{"compound": "SrIr3Zn2 intermetallic", "space_group": "P6/mmm, No. 191", "method": "DFT (r2SCAN)", "site moments (Ir) [μB]": 0.30}